First-principles data

## Al3 Ni2 Sc5 (Cmcm)
PBEsol results
phonon-limited resistivity along the most conductive direction at room temperature: 74.03 μΩ·cm
ρ_max/ρ_min over crystal directions: 1.66
electron-phonon resistivity at 77 K in the Ziman approximation: 14.35 μΩ·cm
phonon-limited temperature coefficient of resistivity α (300 K): 0.366 % per K
Drude scattering time τ at room temperature: 12.0 fs
plasma frequency (PBEsol): 2.11 eV

## In3 Se2 (R-3m)
PBEsol results
phonon-limited resistivity along the most conductive direction at room temperature: 33.53 μΩ·cm
ρ_max/ρ_min over crystal directions: 1.11
electron-phonon resistivity at 77 K in the Ziman approximation: 7.23 μΩ·cm
phonon-limited temperature coefficient of resistivity α (300 K): 0.344 % per K
Drude scattering time τ at room temperature: 9.4 fs
plasma frequency (PBEsol): 3.89 eV

## N6 Ti5 Zn1 (C2/m)
r²SCAN results
phonon-limited resistivity along the most conductive direction at room temperature: 26.53 μΩ·cm

## B1 zirconium monocarbide
PBEsol results
phonon-limited resistivity along the most conductive direction at room temperature: 16.07 μΩ·cm
ρ_max/ρ_min over crystal directions: 1.00
electron-phonon resistivity at 77 K in the Ziman approximation: 0.79 μΩ·cm
phonon-limited temperature coefficient of resistivity α (300 K): 0.515 % per K
Drude scattering time τ at room temperature: 29.6 fs
plasma frequency (PBEsol): 3.21 eV

## Cd3 Sr4 Tl1 (I4/mmm)
PBEsol results
phonon-limited resistivity along the most conductive direction at room temperature: 28.91 μΩ·cm
ρ_max/ρ_min over crystal directions: 1.21
electron-phonon resistivity at 77 K in the Ziman approximation: 7.42 μΩ·cm
phonon-limited temperature coefficient of resistivity α (300 K): 0.339 % per K
Drude scattering time τ at room temperature: 10.8 fs
plasma frequency (PBEsol): 3.72 eV

## Y2GeAs (Cmcm)
r²SCAN results
phonon-limited resistivity along the most conductive direction at room temperature: 37.48 μΩ·cm

## As5 Tb6 (C2/m)
r²SCAN results
phonon-limited resistivity along the most conductive direction at room temperature: 25.01 μΩ·cm

## HoCo2Ge2 (I4/mmm)
PBEsol results
phonon-limited resistivity along the most conductive direction at room temperature: 11.37 μΩ·cm
ρ_max/ρ_min over crystal directions: 2.09
electron-phonon resistivity at 77 K in the Ziman approximation: 2.76 μΩ·cm
phonon-limited temperature coefficient of resistivity α (300 K): 0.364 % per K
Drude scattering time τ at room temperature: 18.6 fs
plasma frequency (PBEsol): 3.88 eV

## La2Al7 (P-3m1)
r²SCAN results
phonon-limited resistivity along the most conductive direction at room temperature: 22.38 μΩ·cm

## N2 Ti3 Zn1 (P6_3/mmc)
r²SCAN results
phonon-limited resistivity along the most conductive direction at room temperature: 47.68 μΩ·cm

## C3 Nb2 Zr1 (P-3m1)
PBEsol results
phonon-limited resistivity along the most conductive direction at room temperature: 21.46 μΩ·cm
ρ_max/ρ_min over crystal directions: 1.02
electron-phonon resistivity at 77 K in the Ziman approximation: 1.94 μΩ·cm
phonon-limited temperature coefficient of resistivity α (300 K): 0.445 % per K
Drude scattering time τ at room temperature: 7.2 fs
plasma frequency (PBEsol): 5.59 eV

## Ti3GeN2 (P63/mmc)
PBEsol results
phonon-limited resistivity along the most conductive direction at room temperature: 34.30 μΩ·cm
ρ_max/ρ_min over crystal directions: 1.19
electron-phonon resistivity at 77 K in the Ziman approximation: 2.73 μΩ·cm
phonon-limited temperature coefficient of resistivity α (300 K): 0.446 % per K
Drude scattering time τ at room temperature: 10.3 fs
plasma frequency (PBEsol): 3.62 eV